compound; symmetry; system; observed; theory; electron work function [eV]
TaWSi₄; -; (010)-oriented film, about 8 Å thick ({001} on the underlying tetragonal axes); -; PBE; 4.25
hexagonal TaN; P6₃/mmc; (101̄0) facet, 10.0 Å film; TaN (phase not stated): work function 4.3 eV (film, approximate, gate metal); vdW-DF-C09; 4.07